Calculated properties

| Formula | Case | Functional | Remark | Result |
|---|---|---|---|---|
| WO2Cl2* → WO2Cl* + Cl* step on Si-terminated t-WSi2(112) at a CH3 precoverage of 4.8 nm⁻² | slab area 1.24 × 10⁻¹⁴ cm² per cell | rev-vdW-DF2 | this method missed its lab check on clean surfaces' barriers; the surface itself rearranges; the layer rearranges into a higher form than its reference, and a lower one may exist; the barrier may be far too high, as the path may not begin at the reactant's lowest pose; the saddle has no imaginary mode on a rigid slab | reaction barrier measured from the adsorbed reactant 1.19 eV |
| a-Al2O3/a-InGa3Zn2O8 stack | O atom (bonded to 1 Al at 1.81 Å, 1 Ga at 1.82 Å and 1 In at 2.24 Å; 1.9 Å from the defect's centre; 0.6 Å into the amorphous InGa3Zn2O8 from the interface) at an O vacancy (charge +2; 0.2 Å into the amorphous InGa3Zn2O8 from the interface) in a stack | PBEsol ΔSCF on HSE06 geometries | atoms' shifts narrowly missed their lab check; one small model of the interface; includes a wider rearrangement of the stack | O 1s binding energy shift relative to the average inside the defect-free amorphous InGa3Zn2O8 0.51 eV; initial-state contribution to the O 1s core-level shift relative to the mean line position inside defect-free amorphous InGa3Zn2O8 0.21 eV; final-state contribution to the O 1s core-level shift relative to the mean line inside defect-free amorphous InGa3Zn2O8 0.30 eV |
| amorphous In-Zn mixed oxide with a molar In-to-Zn ratio of 1:1 | O atom (bonded to 3 In and 1 Zn; 2.63 Å from the defect) at interstitial H (charge -1; as a hydroxyl; nearest metals In at 2.5 Å, In at 2.5 Å, In at 2.7 Å, Zn at 2.8 Å and In at 2.9 Å) | LAK on r2SCAN geometries | such values missed their lab check; a learned potential made the glass; it may ionize in a larger cell; metals trap two of the electrons, and in HSE06 such forms are almost never as stable as charge +1 | C_Q (e²qQ/h) of ¹⁷O 1.99 MHz |
| the aqueous oxidation of the Si-Si bond of SiF-Si at a corner of a ten-atom cage cut from silicon and capped with H, as on a (111) face (a cluster model of silicon) by H2O2 with HF | 3 further explicit waters, etchant at 1 mol/L, its parts already together, multistep oxidation | LC-ωPBE-D3(BJ)/SMD//B3LYP-D4 | this method missed its lab check | reactant-complex free energy at 25 °C, referenced to the free reactants 20.2 kJ mol⁻¹; Gibbs free energy of the first transition state (Si-O bond formation and H transfer) relative to the separated reactants at 25 °C 77.2 kJ mol⁻¹; ΔG(TS2) vs. separated reactants (Si–O formation, Si–Si and O–O scission, H transfer, 25 °C) 101.5 kJ mol⁻¹; Gibbs free energy of the product complex relative to the separated reactants at 25 °C -472.1 kJ mol⁻¹ |